Computed values

[r2SCAN] K1 Nb4 O6 (space group P4/mmm), structure optimized with r2SCAN: ballistic conductance per unit area across the (001) plane = 0.340 ×10¹⁵ S/m², ballistic conductance per unit area across the (100) plane = 0.375 ×10¹⁵ S/m², ballistic conductance per unit area across the (110) plane = 0.327 ×10¹⁵ S/m², ballistic conductance per unit area across the (101) plane = 0.396 ×10¹⁵ S/m², ballistic conductance per unit area across the (111) plane = 0.359 ×10¹⁵ S/m²
[TASK] gamma-TiAl (remark: not checked against measurements): ballistic conductance per unit area across the (001) plane = 0.722 ×10¹⁵ S/m², ballistic conductance per unit area across the (100) plane = 0.815 ×10¹⁵ S/m², ballistic conductance per unit area across the (110) plane = 0.837 ×10¹⁵ S/m², ballistic conductance per unit area across the (101) plane = 0.824 ×10¹⁵ S/m², ballistic conductance per unit area across the (111) plane = 0.845 ×10¹⁵ S/m², ballistic conductance per area, mean over all planes = 0.817 ×10¹⁵ S/m²
[r2SCAN] La1 Ni1 (space group Cmcm), r2SCAN-relaxed structure, a < c < b: ballistic conductance per unit area across the (111) plane = 0.709 ×10¹⁵ S/m²
[PBEsol] Ge2 Ni2 Y1 (space group I4/mmm), structure optimized with r2SCAN: ballistic conductance per unit area across the (001) plane = 0.730 ×10¹⁵ S/m², ballistic conductance per unit area across the (100) plane = 0.622 ×10¹⁵ S/m², ballistic conductance per unit area across the (110) plane = 0.605 ×10¹⁵ S/m², ballistic conductance per unit area across the (101) plane = 0.669 ×10¹⁵ S/m², ballistic conductance per unit area across the (111) plane = 0.635 ×10¹⁵ S/m²